amorphous Al2O3 with 7.2 OH/nm², MoO2Cl2 adsorbed on a full inhibitor layer of 1,3-diisopropylimidazol-2-ylidene (bound by IiPr → IiPr*; 0.9 per nm²), at a gas pressure of 10 Pa, in a 1.11 nm² simulation cell
functional: transition-state theory on rev-vdW-DF2//r2SCAN+rVV10
remark: not checked against measurements; one patch of a glass that a learned potential made; the slab has a lower form; with estimated vibrations
log10 of the equilibrium site occupancy (fraction of sites) by the intact molecule at 400 °C, neglecting reactions: -1.6

amorphous SiO2 with 4.1 OH/nm², tris(dimethylamino)silane adsorbed on a full inhibitor layer of (dimethylamino)trimethylsilane (bound by SiMe3(NMe2) + H* → SiC3H9* + C2H7N; 2.8 per nm²), less one molecule per cell,, at a gas pressure of 10 Pa, in a 1.45 nm² simulation cell
functional: transition-state theory on HSE06-D3(BJ)//r2SCAN+rVV10
remark: not checked against measurements; one patch of a glass that a learned potential made; the slab has a lower form; with estimated vibrations
log10 of the equilibrium site occupancy (fraction of sites) by the intact molecule at 250 °C, neglecting reactions: -7.8

bare Cu(111) surface, methoxo(methyl)bis(methylcyclopentadienyl)hafnium adsorbed on a full inhibitor layer of acetic acid (bound by AcOH → C2H3O2* + ½ H2; 6.7 per nm²), less one molecule per cell,, at a gas pressure of 10 Pa, in a 1.48 nm² simulation cell
functional: transition-state theory on optB88-vdW//r2SCAN+rVV10
remark: not checked against measurements; the inhibitors move aside, over an unknown barrier; with estimated vibrations
log10 of the equilibrium site occupancy (fraction of sites) by the intact molecule at 250 °C, neglecting reactions: -7.2

bare W(110), HfCl4 adsorbed on a full inhibitor layer of butanethiol (bound by BuSH → C4H9* + S* + ½ H2; 2.7 per nm²), 1.48 nm² cell, gas at 10 Pa
functional: transition-state theory on rev-vdW-DF2//r2SCAN+rVV10
remark: not checked against measurements; with estimated vibrations
log10 of the equilibrium site occupancy (fraction of sites) by the intact molecule at 250 °C, neglecting reactions: -8.5

amorphous HfO2 with 6.7 OH/nm², tetrakis(dimethylamido)hafnium adsorbed on a full inhibitor layer of ethanethiol (bound by EtSH + OH* → C2H5S* + H2O; 3.3 per nm²), at a gas pressure of 10 Pa, in a 1.19 nm² simulation cell
functional: transition-state theory on r2SCAN+rVV10
remark: not checked against measurements; one patch of a glass that a learned potential made; with estimated vibrations
log10 of the equilibrium site occupancy (fraction of sites) by the intact molecule at 250 °C, neglecting reactions: -14.2

OH- and NH-terminated β-Si3N4(0001) (6.0 OH/nm², 6.0 NH/nm²), (1,3-cyclohexadiene)(p-cymene)ruthenium adsorbed, at a gas pressure of 10 Pa, in a 1.50 nm² simulation cell
functional: transition-state theory on ωB97M-V//r2SCAN+rVV10
remark: not checked against measurements; the slab has a lower form
log10 of the equilibrium site occupancy (fraction of sites) by the intact molecule at 250 °C, neglecting reactions: -5.8

bare Ru(0001) surface, AlCl3 adsorbed, at a gas pressure of 10 Pa, in a 1.01 nm² simulation cell
functional: transition-state theory on optB88-vdW//r2SCAN+rVV10
remark: not checked against measurements
log10 of the equilibrium site occupancy (fraction of sites) by the intact molecule at 250 °C, neglecting reactions: 0.0

TiN(111) terminated by a full O overlayer where the next N plane would sit, with one H per three O, trichloro(cyclopentadienyl)hafnium adsorbed, at a gas pressure of 10 Pa, in a 0.93 nm² simulation cell
functional: transition-state theory on r2SCAN+rVV10
remark: not checked against measurements
log10 of the equilibrium site occupancy (fraction of sites) by the intact molecule at 250 °C, neglecting reactions: -5.9

bare Mo(110) surface, tricarbonyl(trimethylenemethane)ruthenium adsorbed on a full inhibitor layer of pyridine (bound by pyridine → C5H4N* + ½ H2; 4.6 per nm²), less one molecule per cell,, at a gas pressure of 10 Pa, in a 1.54 nm² simulation cell
functional: transition-state theory on optB88-vdW//r2SCAN+rVV10
remark: not checked against measurements; with estimated vibrations
log10 of the equilibrium site occupancy (fraction of sites) by the intact molecule at 250 °C, neglecting reactions: -8.3

silicon (100) surface, 2×1 dimer reconstruction, with one hydrogen atom on each dimer atom, butanal adsorbed, at a gas pressure of 10 Pa, in a 1.18 nm² simulation cell
functional: transition-state theory on HSE06-D3(BJ)//r2SCAN+rVV10
remark: not checked against measurements
log10 of the equilibrium site occupancy (fraction of sites) by the intact molecule at 250 °C, neglecting reactions: -9.1